According to DFT-PBEsol, a (1 1 0) slab of Ta$_{2}$V (I4/mmm, tetragonal) (thickness t = 11.2 Å) has a mean distance to the nearest neighbour of 2.625 Å, a distance between the film's outermost nuclei of 8.791 Å and a shortest distance between two atoms of 2.596 Å.